Q: What does r2SCAN+rVV10//rev-vdW-DF2 give for Rh(acac)(CO)2 adsorbed on Rh(111) precovered with 5.1 O per nm² (1.57 nm² cell, acac: acetylacetonate) (remark: the same calculation in rev-vdW-DF2 missed its lab check on clean surfaces; the slab's lower magnetic state isn't used)?
A: The adsorption energy (negative if bound) is -3.21 eV and the change in adsorption energy from the clean surface (positive if weaker) is 0.74 eV.

Q: What does r2SCAN give for Mn at the symmetric [1-100] tilt grain boundary with (11-23) boundary plane in hcp Ru (solute swapped for a Ru atom 3.1 Å from the plane of the boundary, one per 0.83 nm² of boundary area) (remark: this method missed its lab check)?
A: The segregation energy from a substitutional site in bulk Ru (negative if bound) is -0.15 eV.

Q: What does RPBE on rescaled r2SCAN geometries give for an isolated [100] wire in vacuum, 0.56 nm in diameter, of AlNi in Pm-3m (longitudinal transport at 300 K, one 6-atom Al3Ni3 unit per period) (remark: not checked against measurements; functionals differ widely on its moments; its moments gain little, and may vanish with more k-points)?
A: The ballistic conductance is 4.93 G₀, the ballistic conductance per cross-sectional area is 1.50 ×10¹⁵ S/m², the ratio to the bulk's ballistic conductance per area is 1.55 and the ratio to the bulk's conductivity (at the same constant relaxation time) is 0.919.

Task: estimate the PBEsol result for the Si-rich antiphase boundary on (0 0 1) with displacement vector 1/3[0 0 -1] in C11b WSi2 (remark: not checked against measurements).
Answer: antiphase boundary energy (at the chemical potential of elemental Si) 2.095 J/m²

Task: estimate the B2GP-PLYP-D3(BJ)//ωB97X-D3(BJ) result for the gas-phase dissociation Pt(MeCp) → Pt + MeCp (remark: not checked against measurements; a ground state's spin is unsure).
Answer: bond dissociation energy at 0 K 2.79 eV

Q: What does r2SCAN+rVV10 give for one Cr atom on free-standing pristine monolayer 1H-MoTe2 (remark: not checked against measurements; the top is a crossing of two electronic states; assumes that the spin changes freely)?
A: The barrier to pass through the sheet from its deepest site is 2.52 eV.

Q: What does RPBE give for S at the Σ17 (530)[001] symmetric tilt boundary in bcc Mo (1 solute atom per 0.87 nm²) (remark: only its sign in r2SCAN was checked against measurements)?
A: The Rice-Wang change in the work of separation per solute atom (negative if embrittling) (solute at its most stable site on either fracture surface) is -2.21 eV.

Task: estimate the rev-vdW-DF2 result for the band of the bend of OH bonded to two Al and Mo (mixed with the bend of OH bonded to two Al; the 4th highest in wavenumber of 4 such; one mode per cell) at the reacting site after the step O-H* + MoOCl4 → O-MoOCl3* + HCl on hydroxylated α-Al2O3(0001), with 15.3 bridging OH per nm² (1.4 nm² cell) (remark: such values missed their lab check in r2SCAN+rVV10; the product may have lower forms; less sure, as it couples to atoms that were held).
Answer: harmonic wavenumber 788 cm-1

Q: What does PBE0-D3(BJ)//ωB97X-D3(BJ) give for the gas-phase DEA reaction ZrS2 + e⁻ → ZrS + S⁻ (remark: not checked against measurements; a ground state's spin is unsure)?
A: The thermochemical threshold energy at 0 K is 3.05 eV.

Q: What does HISS give for a substitutional Te atom next to a substitutional Au atom in c-Si (total spin moment of 2 μB in the +1 charge state and 1 μB in the 0 charge state) (remark: the spin is unsure; such values missed their lab check)?
A: The vertical emission energy if radiative (electron capture at charge +1) is 0.62 eV, the vertical photoionization energy (electron release from charge 0) is 0.97 eV, the vertical emission energy if radiative (hole capture at charge 0) is 0.45 eV and the vertical photoionization energy (hole release from charge +1) is 0.80 eV.

Task: estimate the ωB97M-V//ωB97X-D3(BJ) result for the gas-phase dissociation SiEt(NMe2)⁻ → Si(NMe2) + C2H5⁻ (remark: not checked against measurements; more diffuse functions might bind the anion more; the ion is at best metastable).
Answer: dissociation energy at 0 K 3.01 eV

Task: estimate the PBEsol on HSE06 geometries result for C on O's site next to a vacancy of O in HfZrO4 in Pc (polar orthorhombic phase, Hf and Zr in alternate (001) planes, charge +3, spin 1/2, on the O site with 1 Hf and 2 Zr at a mean 2.11 Å and the O site with 2 Hf and 1 Zr at a mean 2.11 Å, about C1 symmetry, nucleus: O with 2 Hf at 2.11 to 2.26 Å and 2 Zr at 2.15 to 2.29 Å, 2.64 Å from the atom with the most spin).
Answer: isotropic ¹⁷O hyperfine coupling a -11.0 MHz, axial ¹⁷O hyperfine coupling b (A∥ = a + 2b) -3.48 MHz, quadrupole coupling eQVzz/h of ¹⁷O -1.20 MHz and net spin on the atom (in its Voronoi cell) 0.025 electrons

Task: estimate the HSE06 result for a Fe substitutional on Si in beta-N4Si3 in P6_3/m (total spin moment of 5 μB in the -1 charge state and 4 μB in the -2 charge state) (remark: such barriers missed their lab check, and real ones can be far lower).
Answer: classical capture barrier from the configuration-coordinate curves (electron capture at charge -1) 1.03 eV and Marcus capture barrier (electron capture at charge -1) 0.90 eV

Task: estimate the r2SCAN-D4/SMD//B3LYP-D4 with 12 explicit outer waters result for the aqueous equilibrium [In(H2O)6]³⁺ + C2H3O2⁻ ⇌ [In(C2H3O2)(H2O)5]²⁺ + H2O (ligand, in any protonation state: acetate) (remark: the same calculation in ωB97M-V/SMD missed its lab check; the method's mean absolute error on like measurements is 1.9 log units).
Answer: log10 of the binding constant at 25 °C 5.1

Q: What does r2SCAN+rVV10 give for vacancy-compensated Sr-doped Pca2₁ HfO2, Sr on 6.25% of cation sites and vacancies on 3.12% of O sites (biaxially strained (-2%) (001) film, one Hf30Sr2O62 special quasi-random supercell, monodomain state, direction 1 the long axis and direction 3 the polar axis, with P measured from fluorite) (remark: not checked against measurements)?
A: The piezoelectric constant e33 is -0.97 C/m², the piezoelectric constant e31 is -0.78 C/m², the piezoelectric constant e32 is -1.76 C/m², the piezoelectric constant e15 is -0.06 C/m² and the piezoelectric constant e24 is 0.55 C/m².

Q: What does CCSD(T)//ωB97X-D3(BJ) give for gaseous AlMe(NH2) (name: amido(methyl)aluminium) (remark: not checked against measurements)?
A: The vertical ionization energy is 7.30 eV, the adiabatic ionization energy is 6.42 eV, the vertical electron affinity is 0.71 eV, the adiabatic electron affinity is 1.00 eV and the anion vertical detachment energy is 1.23 eV.

Task: estimate the r2SCAN with semicore states result for an O atom (bonded to 2 In and 2 Zn at 2.02 to 2.19 Å) in amorphous In-Ga-Zn-O (In:Ga:Zn = 2:2:1) (pristine, quenched model 8) (remark: such values missed their lab check; a learned potential made the glass).
Answer: quadrupole coupling C_Q of ¹⁷O 1.39 MHz

Q: What does r2SCAN give for the bcc W(001) / 8.3 C atoms per nm² / bcc W(001) junction (listed from the bottom up, close-packed rows parallel) (remark: an idealized interface)?
A: The mean Bader charge of the interlayer's C atoms is -1.69 e and the shortest C-W distance is 2.01 Å.

Q: What does r2SCAN+rVV10 give for tetragonal (P4mm) BaTiO3(001) sandwiched between short-circuited Au(001) electrodes (17 cation planes thick, ending in BaO, fcc Au strained to fit the film, abrupt single-domain model, at the interface that the polarization points away from) (remark: not checked against measurements)?
A: The distance from the film's outermost cations to the electrode's first plane is 2.79 Å, the buckling of the electrode's first plane is 0.65 Å, the Bader charge of the nearer half of the electrode is -0.06 e/nm², the mean Bader charge of the film's outermost O is -1.24 e and the greatest height of the film's O beyond its outermost cations is 0.18 Å.

Task: estimate the rev-vdW-DF2//r2SCAN+rVV10 result for the reaction Hf(NMe2)4 → Hf(NMe2)3* + NMe2* (Hf(NMe2)4 = tetrakis(dimethylamido)hafnium) at a full inhibitor layer of pyridine (bound by pyridine → C5H4N* + H*; 3.8 per nm²) on clean C54-TiSi2(001) surface (1.57 nm² surface unit cell) (remark: not checked against measurements; the inhibitors move aside, over an unknown barrier; the slab has a lower form).
Answer: reaction energy (from the separated reactants to the adsorbed products) 1.05 eV

Task: estimate the PBEsol result for Cl substituting for Co at the coincidence interface of B20 CoSi(001) with Ta-terminated WC-type TaN(0001) (one impurity atom per 1.54 nm², near-coincidence match of 8:21 surface cells, in-plane rotation 0°, misfit accommodated by straining TaN -0.5% and -1.5%) (remark: the same calculation in r2SCAN missed its lab check; an idealized interface, with no sites tried inside the TaN; the interface was relaxed in a higher electronic state; the conductor would break within itself first).
Answer: Rice-Wang change in the work of separation per solute atom (negative if embrittling) (solute on the TaN fracture surface) -5.71 eV

Q: What does HISS give for a Cu substitutional on Ga in wurtzite GaN in P6_3mc (total spin moment of 1 μB in the -1 charge state and 0 μB in the -2 charge state) (remark: such barriers missed their lab check, and real ones can be far lower)?
A: The classical capture barrier from the configuration-coordinate curves (electron capture at charge -1) is 0.04 eV and the Marcus capture barrier (electron capture at charge -1) is 0.03 eV.

Q: What does ωB97M-V//ωB97X-D3(BJ) give for the dissociation of HfCl4 into HfCl3 and Cl in the gas phase (remark: not checked against measurements)?
A: The bond dissociation energy at 0 K is 5.23 eV.

Task: estimate the r2SCAN-D4//ωB97X-D3(BJ) result for the pre-reaction complex of the gas-phase ligand exchange CrO2Cl2 + AlH3 → CrH(O)2Cl + AlH2Cl (singlet state) (remark: not checked against measurements).
Answer: enthalpy at 298 K relative to the separated reactants -60.5 kJ/mol

Q: What does ωB97M-V/SMD//B3LYP-D4 give for the first transition state in the aqueous cleavage of the Si-C bond of Si(OH)3-CH2NH2 (a cluster model of a low-k film, as made or after a plasma) by F⁻ (3 further explicit waters, etchant at 1 mol/L, associative path; at this point: Si-F forms)?
A: The Si-C Wiberg bond order (bond to the leaving group) is 0.64, the intrinsic atomic orbital charge on the central Si is 1.77 e, the intrinsic atomic orbital charge on the leaving C is -0.58 e and the Si-F Wiberg bond order (forming bond) is 0.27.

Q: What does r2SCAN give for an O atom (bonded to 1 Ga and 2 Zn; 2.79 Å from the defect) at an O vacancy (charge 0; the missing O was bonded to 2 In and 2 Zn; nearest metals Zn at 1.7 Å, In at 1.7 Å, In at 2.3 Å, Zn at 3.0 Å and Ga at 3.5 Å) in amorphous In-Ga-Zn-O (In:Ga:Zn = 1:1:2) (remark: not checked against measurements; a learned potential made the glass; the structure isn't a minimum in HSE06; with the core hole its sign may differ)?
A: The initial-state O 1s binding-energy shift (relative to its element's mean in the defect-free film) is -0.60 eV and the initial-state O 1s binding-energy shift (relative to the same atom without the defect) is -0.02 eV.

Task: estimate the B3LYP-D4/C-PCM with no outer waters result for [TaCl5(H2O)] dissolved in water (S = 0 state in an octahedral environment).
Answer: shortest bond length from Ta to Cl 2.307 Å, longest bond length from Ta to Cl 2.367 Å and bond length from Ta to water 2.192 Å

Q: What does rev-vdW-DF2//r2SCAN+rVV10 give for an inhibitor layer of 1-octanethiol (bound by OctSH → C8H17S* + ½ H2) on TiN(100) (clean surface) (1.78 nm² surface unit cell) (remark: r2SCAN+rVV10 missed its lab check on layers' densities and losses; the layer may not be full)?
A: The reaction energy per added molecule (from 5 to 5.6 per nm²) is -1.47 eV.

Q: What does HSE06 give for an Al substitutional on Si in sinoite (N2OSi2) (ground-state configuration in each charge state) (remark: the supercell may bias an open shell's anisotropy; not checked against measurements)?
A: The lowest principal value of the elastic dipole (positive if it expands the crystal) (charge 0) is 3.1 eV, the middle principal value of the elastic dipole (positive if it expands the crystal) (charge 0) is 6.5 eV and the highest principal value of the elastic dipole (positive if it expands the crystal) (charge 0) is 8.6 eV.

Task: estimate the LAK on r2SCAN geometries result for a Ga atom (bonded to 4 O; 2.04 Å from the defect) at an O vacancy (charge 0; the missing O was bonded to 2 In, 1 Ga and 1 Zn; nearest metals In at 1.9 Å, Zn at 2.0 Å, Ga at 2.0 Å, In at 2.1 Å and Zn at 3.3 Å) in amorphous InGaZnO4 (remark: such values missed their lab check; a learned potential made the glass).
Answer: quadrupole coupling C_Q of ⁷¹Ga 16.3 MHz

Task: estimate the r2SCAN molecular dynamics result for a recoiling Si atom in SiGe in F-43m (bonded to 4 Ge, 144-atom cell at 0 K, kicked along [1 1 0.17], 28° from pointing at a bonded neighbour, on a line that passes 0.5 Å from the Si atom 3.9 Å ahead) (remark: not checked against measurements; may depend on the cell's size, as an interstitial ended nearer an image of its vacancy).
Answer: energy stored in the relaxed damage (after a recoil of 39.1 eV) 6.90 eV

Q: What does HSE06 ΔSCF give for a C atom (bonded to 4 Si at 1.85 to 2.00 Å; 2.0 Å from the defect's centre; 1.3 Å into the 4H-SiC from the interface at the Si face (0001) of 4H-SiC) at a Si dangling bond (backed by three C) (charge -1; 0.5 Å into the 4H-SiC from the interface at the Si face (0001) of 4H-SiC) in a stack of nitrided SiO2 on the polar faces of 4H-SiC (remark: atoms' shifts narrowly missed their lab check; one small model of the interface)?
A: The core-level C 1s binding-energy shift (relative to the same atom without the defect) is -0.99 eV.